Simulation summary

When SnS-type SiGeS2 monolayer, SiS side up and GeS side down (relaxed from a polar start) is calculated with LDA (remark: not checked against measurements; another form is lower than the polar one), the unit-cell length along the armchair direction is 4.315 Å, the length of the zigzag lattice vector is 3.441 Å, the thickness t between the top and bottom planes of atoms is 2.48 Å, the cation off-centering along the armchair direction is 0.560 Å and the voltage of the top-side vacuum with respect to the bottom-side vacuum is -0.594 V.
When SnGeSSe in SnS-type monolayer form, Ge and S up, Sn and Se down (relaxed from a polar start) is calculated with r2SCAN (remark: not checked against measurements), the unit-cell length along the armchair direction is 4.821 Å, the length of the zigzag lattice vector is 3.796 Å, the thickness t between the top and bottom planes of atoms is 2.79 Å, the cation off-centering along the armchair direction is 0.674 Å, the in-plane 2D polarization is 475 pC/m and the voltage of the top-side vacuum with respect to the bottom-side vacuum is -0.396 V.
When SnS-type SnSiSe2 monolayer, SiSe side up and SnSe side down (relaxed from a polar start) is calculated with LDA (remark: not checked against measurements; another form is lower than the polar one), the unit-cell length along the armchair direction is 4.246 Å, the length of the zigzag lattice vector is 3.951 Å, the thickness t between the top and bottom planes of atoms is 2.65 Å, the cation off-centering along the armchair direction is 0.320 Å, the in-plane 2D polarization is 323 pC/m and the voltage of the top-side vacuum with respect to the bottom-side vacuum is -0.738 V.